We ran DD-PBE0 on HSE06 geometries on a pair made of a Zn atom occupying an In lattice site and a F atom occupying an O lattice site in c-In2O3 (charge +1, spin 1/2, on the In site with 6 O at a mean 2.19 Å, about C1 symmetry, nucleus: In with 6 O at 2.12 to 2.38 Å, 2.38 Å from the atom with the most spin) (remark: the isotropic part lacks core polarization) and found that its isotropic ¹¹⁵In hyperfine coupling a is -157 MHz and its axial ¹¹⁵In hyperfine coupling b (A∥ = a + 2b) is 2.00 MHz.

We ran harmonic transition-state theory on optB88-vdW//rev-vdW-DF2 on the bond-breaking step MoO2I2* → MoO2I* + I* on hydrogen-precovered molybdenum (321), 10.8 H nm⁻² (slab cell with a surface area of 1.11 nm²) (remark: the same calculation in rev-vdW-DF2 missed its lab check on clean surfaces' barriers; the layer rearranges into a higher form than its reference, and a lower one may exist; may be too fast, as any rise to the separated fragments isn't counted) and found that its log10 of the reaction probability per collision from the gas (300 °C, if the layer doesn't block it) is 0.0.

We ran DFT-r2SCAN on In-doped wurtzite CdS (P6₃mc) with 6.25% of the Cd sites replaced by In (1.2×10²¹ cm⁻³) (neutral dopant superlattice, r2SCAN+rVV10 cell parameters of the undoped host) (remark: not checked against measurements) and found that its mean linear lattice strain if the cell were freed is 0.366 %, its lattice strain along c if the cell were freed is 0.466 %, its lattice strain perpendicular to c if the cell were freed is 0.316 %, its linear lattice strain per dopant density is 2.93 Å³ and its calculated change in the band gap from the dopants' lattice strain alone is -0.030 eV.

When the reaction Zr(SCH3)2* + F* + CH3SH(g) → Zr(SCH3)3* + HF(g) at a top Zr atom (originally bonded to 6 F; already out on the surface, 6.4 Å from its lattice site) on fluorinated m-ZrO2(-111), F areal density 18.0 × 10¹⁴ cm⁻² (restructured surface, 1.33 nm² supercell) is calculated with RPBE//r2SCAN+rVV10 (remark: not checked against measurements; a state may be metastable; includes a rearrangement of the surface; the surface has many rebuilt forms, and lower ones may exist; the surface is metastable, as it has a lower form), the reaction energy of the ligand's uptake is 1.09 eV.

When an O atom (bonded to 2 Ga and 1 Zn; 3.61 Å from the defect) at interstitial H (charge -1; as a hydroxyl; nearest metals Ga at 2.4 Å, Zn at 2.5 Å, Zn at 2.5 Å, Ga at 2.8 Å and Ga at 3.0 Å) in amorphous GaZnO_x (Ga/Zn = 1/1) is calculated with HSE06 on r2SCAN geometries (remark: such values missed their lab check; a learned potential made the glass; metals trap two of the electrons), the quadrupole coupling C_Q of ¹⁷O is 4.45 MHz.

We ran PBE0-D3(BJ)/SMD//B3LYP-D4 on the cleavage of the Ge-O bond in GeF3-OSi(OH)3 (a model cluster for Ge silicate) by aqueous HCl (3 more waters included explicitly, 1 mol dm⁻³ etchant with its components already associated, proceeds associatively) (remark: this method missed its lab check; the change with temperature is unreliable) and found that its log10 of the Eyring rate per bond in s⁻¹ (80 °C, 1 mol/L of preassociated etchant) is 8.8.

We ran harmonic transition-state theory on RPBE//rev-vdW-DF2 on the decomposition of adsorbed HfBr2 to adsorbed HfBr and adsorbed Br on silicon-terminated HfSi(210) (indexed with b < c < a) and found that its log10 of the forward rate constant in s⁻¹ (200 °C) is 0.1, its log10 of the forward rate constant in s⁻¹ (300 °C) is 2.3, its log10 of the forward rate constant in s⁻¹ (400 °C) is 3.8 and its log10 of the backward rate constant in s⁻¹ (300 °C, per site at unit coverages) is 10.5.

When a pair made of Sn at a substitutional site and Au at a substitutional site in diamond cubic Si (charge +1, spin 1, about C3v symmetry, nucleus: Si with 4 Si at 2.36 to 2.37 Å, 5.73 Å from the atom with the most spin, mean of 3 alike) is calculated with DFT-HSE06 (remark: the ground state is unsure), the net spin on the atom (in its Voronoi cell) is 0.023 electrons, the net s spin on the atom (in its PAW sphere) is 0.001 electrons, the net p spin on the atom (in its PAW sphere) is 0.010 electrons and the net d spin on the atom (in its PAW sphere) is 0.001 electrons.